Simulation summary

| compound | space group | theory | result |
|---|---|---|---|
| Zr6CrAl2 | P-62m | r2SCAN meta-GGA | total magnetic moment per atom 0.00 μB/atom |
| Fe2Co5SiB2 | P4/mbm | r2SCAN meta-GGA | V_zz at the Fe nucleus 2.98 ×10²¹ V/m²; η of the EFG at Fe 0.05; V_zz at the Si nucleus 2.11 ×10²¹ V/m²; η of the EFG at Si 0.00; V_zz at the B nucleus -0.32 ×10²¹ V/m²; η of the EFG at B 0.44 |
| C14H17NO | P-1 | r²SCAN+rVV10 | E_form -0.09 eV per atom |
| CsTiP2S8 | Cc | r²SCAN+rVV10 | minimum P–S interatomic distance 1.95 Å; nearest-neighbour spacing d(S–S) 2.03 Å; minimum Ti–S interatomic distance 2.41 Å; minimum Cs–S interatomic distance 3.60 Å |
| TiV2Ga | Ama2 | r2SCAN meta-GGA | relative change in magnetic moment per unit volumetric strain, (dM/M)/(dV/V) 2.35; K 125 GPa |
| Cs2AgTaS4 | Fddd | r²SCAN+rVV10 | hole effective mass along a 0.89 m₀; hole eff. mass (b direction) 3.6 m₀; m*_h,∥c 36 m₀ |
| TaCoRuPt | Pmmm | r2SCAN meta-GGA | DOS at the Fermi level (SOC included) 0.46 per eV per atom; E_coh with spin-orbit coupling 6.29 eV per atom |
| Cs4KI5 | I4/mmm | r²SCAN+rVV10 | energy above hull (E_hull) 47 meV atom⁻¹; cohesive energy (E_coh) 2.86 eV per atom; volumetric mass density 3.70 g/cm³; spin-orbit-corrected formation energy per atom -1.720 eV per atom |